Simulation summary

| crystal | system | method | remark | IR intensity per cell with the field normal to the surface [km/mol] |
|---|---|---|---|---|
| hydroxylated α-cristobalite SiO2(101) (single silanols, 4.9 OH/nm²) | band of the O-H stretch of OH bonded to Si (the lower in wavenumber of 2 such; one mode per cell) at the reacting site after the step Zn-O-H* + HfCl4 → Zn-O-HfCl3* + HCl (earlier: ZnMe2 binds at O-H and loses Me as CH4, then H2O replaces the grafted group's Me with OH, releasing CH4), 1.6 nm² cell | r²SCAN+rVV10 | not checked against measurements; the product may have lower forms | 60 |